First-principles data

With r2SCAN with a full core hole, we obtain for an O atom (neighbours Ga at 1.84 Å (which has 4 O), Zn at 1.89 Å (5 O), In at 2.00 Å (5 O)) in amorphous mixed oxide of indium, gallium and zinc in the atomic proportions 3:2:1 (pristine structure from quench run 1, 1 eV line broadening, absolute energy scale set by the measured peak of ZnO) (remark: such values missed their lab check; a learned potential made the glass) an O K-edge XANES onset energy at σ = 0.25 Mb of 532.27 eV, an O K-edge XAS centroid (528–548 eV) of 538.79 eV, an energy position of peak 1 of 4 in the O K-edge X-ray absorption near-edge structure of 534.5 eV, an O K-edge photoabsorption peak location (no. 2 of 4) of 536.8 eV, a hν at O K-edge XAS peak 3 of 4 of 542.4 eV and an oxygen K-edge absorption peak energy (4th of 4 peaks) of 544.4 eV.

With r2SCAN with a full core hole, we obtain for an O atom (neighbours Ga at 1.84 Å (which has 4 O), Ga at 1.89 Å (4 O), Ga at 1.95 Å (5 O); 2.71 Å from the defect) at an O vacancy (charge 0; the missing O was bonded to 3 Ga; nearest metals Ga at 1.5 Å, Ga at 1.8 Å, Ga at 2.4 Å, Ga at 2.9 Å and In at 3.6 Å) in amorphous InGaO_x (In/Ga = 1/5) (broadening of 1 eV, energy axis shifted so the ZnO peak matches experiment) (remark: such values missed their lab check; a learned potential made the glass) an O K-edge XANES onset energy at σ = 0.25 Mb of 533.06 eV, an O K-edge XAS centroid (528–548 eV) of 538.79 eV and an O K-edge absorption peak energy (single peak) of 534.6 eV.